We ran HSE06@PBE on the (1 0 0) monoclinic sodium azide surface (17.7 Å film) and found that its theoretical bandgap energy is 5.37 eV.